| crystal | space group | case | functional | result |
|---|---|---|---|---|
| Be₃HgZn₂Te₆ | P3m1, No. 156 | - | DFT (PBEsol) | elastic constant C13 28.15 GPa; elastic constant C33 118.9 GPa; elastic constant C44 22.32 GPa; Poisson's ratio (Hill average) 0.281; longitudinal speed of sound in a polycrystal 3.818 km/s; transverse speed of sound in a polycrystal 2.109 km/s |
| LiSr₂NSe | P4/mmm, No. 123 | - | DFT (r2SCAN) | onset of strong absorption (10 per μm) 2.541 eV; reflectance at 589 nm 21.46 %; refractive index at 589 nm 2.715; extinction coefficient at 589 nm 0.166; refractive index at 193 nm 2.056; extinction coefficient at 193 nm 1.370 |
| TaVGa₂ | Pm, No. 6 | - | r2SCAN+rVV10+SOC | density of states within about 0.4 eV of the Fermi level 0.379 states/eV per atom |
| Ce₂PdZnO₆ | R-3, No. 148 | - | DFT (r2SCAN) | lowest optical phonon at the zone centre (negative if imaginary) 66.46 cm⁻¹ |
| ZrTiCu | P4/mmm, No. 123 | - | DFT (PBEsol) | density of states within about 0.2 eV of the Fermi level 0.619 states/eV per atom; shear modulus (Hill average) 51.60 GPa; Young's modulus (Hill average) 136.1 GPa; elastic constant C11 195.2 GPa; elastic constant C12 71.57 GPa; elastic constant C13 109.2 GPa |
| RbSnAs | R3m, No. 160 | - | mBJ | mean electron mass 0.13 electron masses |
| BeZn₃Te₄ | P-4m2, No. 115 | under biaxial strain of +2.4% in the (100) plane | DFT (PBEsol) | static permittivity 11.2 |
| GaAlN2 | Cm | - | DFT (r2SCAN) | volume 10.9 Å³ per atom |
| Ag₆AsPS₈ | Pm, No. 6 | uniaxial ε_[100] = -2.4%, ε⊥ = 0 | DFT (PBEsol) | energy relative to the unstrained cell 2.564 meV/atom; uniaxial stress, positive in tension -1.144 GPa |
| CsKPbF6 | P3m1 | -1% biaxial strain in the (0001) plane | DFT (PBEsol) | lowest optical phonon at the zone centre (negative if imaginary) -36.16 cm⁻¹; mean electronic relative permittivity 2.409; long-wavelength refractive index (mean over directions) 1.552; birefringence (extraordinary less ordinary index) -0.023 |
| BeZnCd₄S₆ | Cm, No. 8 | - | DFT (r2SCAN) | mean electron mass 0.20 electron masses |
| orthorhombic YInO₃ | - | under biaxial strain of +0.8% in the (010) plane | DFT (r2SCAN) | lattice constant a 5.854 Å; lattice constant b 8.030 Å; lattice constant c 5.528 Å; density 6.434 g/cm³; mean distance to the nearest neighbour 2.170 Å; shortest distance from In to its first shell of neighbours 2.141 Å |